Simulation summary

* beta-Sb2Te3 (C2/m, no. 12): SCAN (remark: doubtful: it includes the strain energy of another functional's geometry) ΔE_f -0.03 eV/atom; vs observed: Sb2Te3 (rhombohedral, R-3m): formation enthalpy = -56.5 kJ/mol, or -0.117 eV/atom (298 K)
* SiTeBr2 (C2/m, no. 12): rVV10 ΔE_f -0.22 eV/atom
* ordered ZrSi0.5Ge0.5O4 (Imm2, no. 44): r2SCAN ΔE_f -2.92 eV/atom
* SnC3O8 (C2/m): r2SCAN (remark: doubtful: it includes the strain energy of another functional's geometry) ΔE_f 0.19 eV/atom
* KEuCo4P4 (Cmmm, no. 65): PBE+U ΔE_f -0.72 eV/atom
* MnHgSe2 (R3m, no. 160): PBE (remark: not the ground state) ΔE_f -0.29 eV/atom
* Fe3NiP4 (Pm, no. 6): SevenNet-l3i5 (machine-learned potential) ΔE_f -0.63 eV/atom
* Hf3VWC5 (R3m, no. 160): AM05 ΔE_f -0.66 eV/atom
* In2Ga5As7 (P1, no. 1): PBE (remark: doubtful: it relaxed to a cell whose proportions differ from the given one's by over 8%) ΔE_f -0.30 eV/atom
* ordered GeSe0.375Te0.625 (Cm, no. 8): SCAN (remark: doubtful: it includes the strain energy of another functional's geometry) ΔE_f -0.08 eV/atom
* SnCdO2 (P4mm, no. 99): r2SCAN+rVV10 (remark: doubtful: it includes the strain energy of another functional's geometry) ΔE_f -1.18 eV/atom
* Pb2CGe (P-4m2): optB88-vdW ΔE_f 0.92 eV/atom
* Si3TiO8 (P-43m, no. 215): PBEsol ΔE_f -2.11 eV/atom
* In3P2Sb (I-4m2, no. 119): PBEsol ΔE_f -0.11 eV/atom
* BaMnFeO4 (Cmc21): PBE+U ΔE_f -2.19 eV/atom
* ordered ZnS0.875Se0.125 (P3m1, no. 156): RPBE (remark: doubtful: it includes the strain energy of another functional's geometry) ΔE_f -0.67 eV/atom
* GaBP2 (P-4m2): PBE ΔE_f -0.22 eV/atom
* MgSnO2 (P4mm, no. 99): RPBE+D3 (remark: doubtful: it includes the strain energy of another functional's geometry) ΔE_f -1.69 eV/atom
* Sc3BPb (Pm-3m, no. 221): PBEsol ΔE_f -0.57 eV/atom
* NbSiC2 (P6_3mc, no. 186): PBEsol ΔE_f 0.13 eV/atom
* Ca6P3Br2Cl (P31m): PBEsol ΔE_f -1.61 eV/atom
* RbNbS3 (Amm2, no. 38): SevenNet-l3i5 (machine-learned potential) ΔE_f -0.96 eV/atom
* Mg6SnO7 (R-3m, no. 166): MACE-MPA-0 (machine-learned potential) ΔE_f -2.52 eV/atom
* Na2TaSbO6 (R-3): r2SCAN (remark: doubtful: it includes the strain energy of another functional's geometry) ΔE_f -2.37 eV/atom